Simulation summary

Task: estimate the PET-MAD-S 1.6 (machine-learned potential) result for LiHg₂BSe₄ (#82).
Answer: min. optical phonon freq. at Γ (imag. as negative) 32.89 cm⁻¹

Q: What does GGA-PBEsol give for HfTiSi (#139)?
A: The min. optical phonon freq. at Γ (imag. as negative) is 106.1 cm⁻¹.

Q: What does r²SCAN give for Pd₃Au (#139) (-1.5% biaxial strain parallel to (100))?
A: The min. optical phonon freq. at Γ (imag. as negative) is 124.9 cm⁻¹.

Q: What does GGA-PBEsol give for NaRhF₆ (#148) (remark: doubtful: two programs disagree under PBEsol)?
A: The min. optical phonon freq. at Γ (imag. as negative) is 60.68 cm⁻¹.

Task: estimate the HSE06+D3 result for TiSb₂O₆F₂ (#147).
Answer: min. optical phonon freq. at Γ (imag. as negative) 76.11 cm⁻¹

Q: What does r²SCAN give for Cs₂NaInI₄ (#10) (+1% biaxial strain parallel to (001))?
A: The min. optical phonon freq. at Γ (imag. as negative) is 17.16 cm⁻¹, the direction-averaged optical dielectric constant is 3.376 and the long-wavelength index of refraction (isotropic average) is 1.837.

Task: estimate the HSE03+SOC result for Rb₄SSe (#123) (-1% biaxial strain parallel to (001)).
Answer: min. optical phonon freq. at Γ (imag. as negative) 46.81 cm⁻¹

Q: What does optPBE-vdW give for Fr₂K₂OCl₂ (#139)?
A: The min. optical phonon freq. at Γ (imag. as negative) is 28.44 cm⁻¹.

Q: What does r²SCAN give for Ta₂Al₃Si (#69)?
A: The min. optical phonon freq. at Γ (imag. as negative) is 85.99 cm⁻¹.

Task: estimate the GGA-PBEsol result for Al₂InGaN₄ (#38).
Answer: min. optical phonon freq. at Γ (imag. as negative) 110.3 cm⁻¹

Q: What does MACE-MPA-0 (machine-learned potential) give for Sr3Al2O6 (I4/mmm)?
A: The min. optical phonon freq. at Γ (imag. as negative) is 97.40 cm⁻¹.

Task: estimate the GGA-PBEsol result for HgMn₃S₂Te₂ (#160) (same cell size and shape as HgZn₃S₂Te₂).
Answer: min. optical phonon freq. at Γ (imag. as negative) 18.70 cm⁻¹

Q: What does MACE-MPA-0 (machine-learned potential) give for AuGa (#194) (same cell size and shape as AuSn)?
A: The min. optical phonon freq. at Γ (imag. as negative) is -27.92 cm⁻¹.

Q: What does MACE-MPA-0 (machine-learned potential) give for ZnLaYAl (#216)?
A: The min. optical phonon freq. at Γ (imag. as negative) is 85.57 cm⁻¹.

Task: estimate the PET-OMat-S (machine-learned potential) result for Rh₂CdHg₃ (#65) (uniaxial strain ε = +3% along [010]).
Answer: min. optical phonon freq. at Γ (imag. as negative) 47.81 cm⁻¹

Q: What does PET-OMat-S (machine-learned potential) give for W₃Si₄ (#139)?
A: The min. optical phonon freq. at Γ (imag. as negative) is 116.4 cm⁻¹.

Q: What does HSE06 give for cubic Laves phase TiCo₂ (+2% biaxial strain parallel to (110))?
A: The min. optical phonon freq. at Γ (imag. as negative) is -110.0 cm⁻¹.

Task: estimate the r²SCAN result for 2H-silver aluminate (uniaxial strain ε = +2.25% along [11̄00]).
Answer: min. optical phonon freq. at Γ (imag. as negative) 47.53 cm⁻¹, isotropic average of the lattice thermal conductivity tensor at room temperature 37.46 W/(m·K), basal-plane (⊥ c) lattice thermal conductivity at room temperature 39.37 W/(m·K), κ_L,c(300 K) 33.65 W/(m·K) and direction-averaged lattice contribution to the thermal conductivity at room temperature with every element isotopically pure 37.94 W/(m·K)

Q: What does HSE06 give for ScPtPdIn (#216)?
A: The min. optical phonon freq. at Γ (imag. as negative) is 79.12 cm⁻¹.

Task: estimate the GGA-PBEsol result for Zn₃In (#139).
Answer: min. optical phonon freq. at Γ (imag. as negative) 33.33 cm⁻¹

Q: What does rVV10 give for LuH₂Br (#166)?
A: The min. optical phonon freq. at Γ (imag. as negative) is 44.44 cm⁻¹.

Q: What does PET-OMat-S (machine-learned potential) give for VRh₂Pt (#40)?
A: The min. optical phonon freq. at Γ (imag. as negative) is 59.45 cm⁻¹.

Task: estimate the GGA-PBEsol result for Ca₄N₂HI (#166).
Answer: min. optical phonon freq. at Γ (imag. as negative) 64.96 cm⁻¹, direction-averaged optical dielectric constant 5.724, long-wavelength index of refraction (isotropic average) 2.392 and signed birefringence (n_ε − n_ω) -0.011

Task: estimate the HSE12 result for MoSi2-type Au2Al (I4/mmm).
Answer: min. optical phonon freq. at Γ (imag. as negative) 88.53 cm⁻¹